Q: What does PBE+D3(BJ) give for ordered W₀.₅Mo₀.₅S₂ (#187) ((0001) in-plane biaxial strain of +2.4%)?
A: The average volume per atom is 18 Å³ per atom.

Task: estimate the r²SCAN result for Pb2Si (Imm2) (-0.75% uniaxial strain along [100]).
Answer: length of lattice vector a 4.468 angstrom, b 13.68 angstrom, cell length c 6.574 angstrom, density 7.317 g cm⁻³, average nearest-neighbor distance 2.740 angstrom and smallest first-neighbour distance of lead 2.688 angstrom